At the DD-PBE0 on HSE06 geometries level, a missing gallium atom neighboring a silicon-on-gallium substitution (v_{Ga}–Si_{Ga}) in GaAs (charge -1, spin 1/2, about C1 symmetry, nucleus: As with 4 Ga at 2.46 to 2.50 Å, 4.08 Å from the atom with the most spin) (remark: the isotropic part lacks core polarization) shows a ⁷⁵As isotropic hfcc of 17.5 MHz and an axial hyperfine interaction parameter b for ⁷⁵As (where A∥ = a + 2b) of 17.5 MHz.